We ran PBEsol on r²SCAN+rVV10 geometries on Nd-substituted SrTiO₃ perovskite (2 Nd replacing Sr, 1 Sr vacancy, 4-f.u. cell) (most stable configuration found, fully relaxed, monoclinic Cm, pseudocubic a ≤ b ≤ c) (remark: not checked against measurements) and found that its site-averaged aa component of the Nd Born effective charge tensor is 4.05 e, its site-averaged b-axis Born effective charge of neodymium is 4.41 e, its site-averaged BEC of Nd along c is 3.75 e, its site-averaged aa component of the Sr Born effective charge tensor is 2.40 e, its site-averaged b-axis Born effective charge of strontium is 2.52 e and its site-averaged BEC of Sr along c is 2.67 e.